Co₃Ge₂ (space group No. 166)
functional: LDA
net magnetic moment: 0.2 μB/atom

(110) VCrMnSi surface (space group No. 216), film 6.0 angstroms in thickness
functional: r²SCAN
remark: doubtful
net magnetic moment: 0.9 μB/atom

CoNi2Al2, (001) film, about 7 Å thick (on the ordered crystal's own axes), with Ag for the outermost Ni
functional: BLYP
net magnetic moment: 0.0 μB/atom

FeIrB (space group No. 43)
functional: HSE
net magnetic moment: 1.0 μB/atom

MnCo₈ (space group No. 139)
functional: HSE
net magnetic moment: 2.1 μB/atom

orthorhombic SmVO₃
functional: GGA-PBEsol
net magnetic moment: 1.2 μB/atom

Ta₂VFe (space group No. 123)
functional: LDA
net magnetic moment: 0.0 μB/atom

HfVO4 (space group Pmc21)
functional: LDA+U
net magnetic moment: 0.2 μB/atom

(101) Cu₂ZrF₈ surface (space group No. 97), film 14.1 angstroms in thickness
functional: HISS
net magnetic moment: 0.2 μB/atom

(100) NpCuPO surface (space group No. 129), film 7.4 angstroms in thickness
functional: optPBE-vdW
net magnetic moment: 0.8 μB/atom

CrPd₂O₆ (space group No. 12), freestanding sheet, number of layers: 2
functional: HSE
net magnetic moment: 0.2 μB/atom

(001) CrPd₂Au₆ surface (space group No. 12), film 18.2 angstroms in thickness
functional: r²SCAN
remark: not the ground state
net magnetic moment: 0.5 μB/atom

(11-20) Nb₃CrAl₂C₂ surface (space group No. 156), film 7.6 angstroms in thickness
functional: HSE
net magnetic moment: 0.3 μB/atom

(001) NiCr₂S₄ surface (space group No. 12), film 5.1 angstroms in thickness
functional: GGA-PBEsol
net magnetic moment: 0.0 μB/atom

(110) Mn₂FePdNi₂ surface (space group No. 99), film 7.7 angstroms in thickness
functional: GGA-PBEsol
net magnetic moment: 2.0 μB/atom

MgYCo₄ (space group No. 216)
functional: r²SCAN
net magnetic moment: 0.9 μB/atom

RhMn₃Te₈ (space group No. 166), freestanding sheet, 1 ML
functional: rVV10
net magnetic moment: 0.7 μB/atom

FeBi2F8 (space group C2/m), (010) surface, 7.3 Å film
functional: HISS
net magnetic moment: 0.4 μB/atom

MnRuNiAl (space group F-43m)
functional: SOGGA
net magnetic moment: 1.0 μB/atom

(110) Fe₂Ge surface (space group No. 139), film 10.8 angstroms in thickness
functional: HSE
net magnetic moment: 1.9 μB/atom

Ti3Ag2Al (space group P4/mmm)
functional: HSEsol
net magnetic moment: 0.5 μB/atom

Pd4Mn5PtNi4 (space group Amm2)
functional: r²SCAN
remark: not the ground state
net magnetic moment: 1.8 μB/atom

Cr₅Al₆ (space group No. 71)
functional: r2SCAN-L
remark: not the ground state
net magnetic moment: 1.2 μB/atom

Mn5ZnGa2 (space group I4/mmm), (100) surface, 9.4 Å film
functional: GGA-PBEsol
remark: doubtful
net magnetic moment: 0.9 μB/atom

VZnGa2 (space group I-4m2), (100) surface, 9.1 Å film
functional: MVS
net magnetic moment: 0.4 μB/atom

Cr2AsPS8 (space group Cm)
functional: LDA
net magnetic moment: 0.5 μB/atom

(110) HfVAu₄ surface (space group No. 123), film 7.4 angstroms in thickness
functional: HSE
net magnetic moment: 0.4 μB/atom

(101) BaMn₂C₂ surface (space group No. 139), film 10.2 angstroms in thickness
functional: r²SCAN
net magnetic moment: 0.8 μB/atom

(010) LaCrSe₃ surface (space group No. 62), film 7.9 angstroms in thickness
functional: SOGGA
net magnetic moment: 0.6 μB/atom

(010) LiMnF₄ surface (space group No. 14), film 4.6 angstroms in thickness
functional: HSE
net magnetic moment: 0.7 μB/atom

DyIr2Si2 (space group I4/mmm)
functional: GGA-PBEsol
net magnetic moment: 0.9 μB/atom

NiTi (space group No. 139)
functional: GGA-PBEsol
net magnetic moment: 0.0 μB/atom